Computed values

| compound | case | functional | sum of the net atomic Bader charges over the adsorbate [e] | ΔWF on adsorption [eV] |
|---|---|---|---|---|
| BMe3 adsorbed on bare Ru(0001) | coverage 0.99 per nm², intact | r²SCAN+rVV10 | -0.29 | -0.85 |